Computed values

When the P21/c monoclinic phase of HfO2 with Sc dopants at 12.5% of cation sites and charge-neutralizing O vacancies at 3.12% of sites (σ = 0, single SQS configuration, Hf28Sc4O62) is calculated with HSE06 on r2SCAN+rVV10 geometries (remark: not checked against measurements), the highest occupied level relative to that of the polar Pca2_1 phase, aligned at the anions is 0.06 eV and the ΔE_CBM vs polar Pca21 phase (anion alignment) is -0.27 eV. When an O atom (neighbours Ga at 1.91 Å (which has 5 O), Ga at 1.98 Å (6 O), In at 2.13 Å (5 O); 2.95 Å from the defect) at an O vacancy holding one H (charge -1; as H on metal; the missing O was bonded to 3 Ga; nearest metals Ga at 1.8 Å, Ga at 2.2 Å, Ga at 2.4 Å, Ga at 2.8 Å and Zn at 3.2 Å) in amorphous InGaZnO_x (In/Ga/Zn molar ratio 1/4/1) is calculated with LAK on r2SCAN geometries (remark: such values missed their lab check; a learned potential made the glass; it may ionize in a larger cell; metals trap two of the electrons, and in HSE06 such forms are almost never as stable as charge +1), the ¹⁷O quadrupole coupling C_Q (eQV_zz/h) is 4.38 MHz and the EFG asymmetry parameter η is 0.39.